DFT results

Calculations on FeAl<sub>3</sub>Si<sub>2</sub>(100)/SrIn<sub>2</sub>O<sub>4</sub>(100) with r2SCAN+rVV10 (remark: this method failed a lab check: work of separation) yield a work of separation W<sub>sep</sub> of 2.78 J/m2.